DFT results

Task: estimate the DFT-LDA result for K2PtAs2 [C2/c].
Answer: theoretical electronic gap between occupied and empty levels 0.123 eV

Q: What does r2SCAN+rVV10 give for the Ir_Zn defect in zinc telluride [F-43m] (1 in 16)?
A: The theoretical electronic gap between occupied and empty levels is 0.462 eV.

Task: estimate the WC result for the Ge_S defect in chalcopyrite copper indium sulfide [I-42d] (1 in 16).
Answer: theoretical electronic gap between occupied and empty levels 0.000 eV

Task: estimate the DFT-LDA result for the Hg_Ga defect in CdGaSbS [R3m] (1 in 7).
Answer: theoretical electronic gap between occupied and empty levels 0.000 eV

Q: What does HSE give for the Al_Ag defect in silver indium selenide [R-3m] (1 in 7)?
A: The theoretical electronic gap between occupied and empty levels is 0.000 eV.

Task: estimate the SCAN+rVV10 result for the Va_In[0] defect (site 3 of 6) in In3PAs2 [P3m1] (48-atom cell) (remark: doubtful: the moment doesn't fit the electron count, so bands are partly filled on this k-mesh).
Answer: theoretical electronic gap between occupied and empty levels 0.000 eV

Task: estimate the HSE result for the P_Se defect (site 4 of 4) in PbSnSe2 [P2/m] (1 in 16).
Answer: theoretical electronic gap between occupied and empty levels 0.000 eV

Q: What does HISS give for the Co_Nb defect in niobium pentoxide [P-1] (1 in 8)?
A: The theoretical electronic gap between occupied and empty levels is 1.938 eV, the total magnetic moment per cell is 4 Bohr magnetons and the maximum atom-resolved spin moment is 2.244 Bohr magnetons.

Task: estimate the HSE result for the Sr_W defect in hexagonal tungsten disilicide [P6_222] (1 in 9).
Answer: theoretical electronic gap between occupied and empty levels 0.000 eV

Task: estimate the HSE06+D3(BJ) result for the Ta_Hf defect (site 4 of 4) in Hf4ZrS2Se8 [P3m1] (1 in 12).
Answer: theoretical electronic gap between occupied and empty levels 0.000 eV

Task: estimate the GGA-PBEsol result for a neutral Sb-on-Ga antisite (site 4 of 7) in Ga7P6Sb [R3m] (42-atom cell).
Answer: theoretical electronic gap between occupied and empty levels 0.000 eV

Q: What does DFT-LDA give for the Sn_In defect (site 1 of 4) in In4Ga2PAs5 [P1] (1 in 12)?
A: The theoretical electronic gap between occupied and empty levels is 0.000 eV.

Task: estimate the HSE result for the Li_Cu defect in Sc3Cu [Pnma] (1 in 8).
Answer: theoretical electronic gap between occupied and empty levels 0.000 eV

Task: estimate the r²SCAN result for the Va_Bi[0] defect (site 3 of 3) in LaBi3Fe4O12 [Pm] (40-atom cell).
Answer: theoretical electronic gap between occupied and empty levels 0.000 eV

Task: estimate the r²SCAN result for the P_Sb[0] defect (next to 3 Al and 1 Ga) in GaAl2PSb2 [P3m1] (54-atom cell).
Answer: theoretical electronic gap between occupied and empty levels 0.000 eV

Task: estimate the r2SCAN+rVV10 result for the As_N defect in In4NP3 [Amm2] (1 in 4).
Answer: theoretical electronic gap between occupied and empty levels 0.000 eV